First-principles data

Task: estimate the r²SCAN result for Sc1 Se3 Y1 (Pnma).
Answer: rms displacement along one axis at 0 K (Y) 0.045 Å, rms displacement along one axis at 0 K (Sc) 0.047 Å and rms displacement along one axis at 0 K (Se) 0.044 Å